Calculated properties

Compound  Space group  Case  Functional  Result
Lu<sub>2</sub>RbF<sub>7</sub>  No. 119  -  r2SCAN, of the electrons alone, at long wavelengths  real part of the refractive index 1.435; linear birefringence 0.014
Ta<sub>4</sub>CdMg<sub>7</sub>O<sub>18</sub>  No. 143  gap: G0W0  the Bethe-Salpeter equation (on r2SCAN's bands)  E<sub>b</sub>^BSE (lowest singlet exciton) 0.712 eV; energy of the first non-dark singlet exciton relative to the lowest singlet 0.000 meV; singlet–triplet energy gap ΔE<sub>ST</sub> 173.3 meV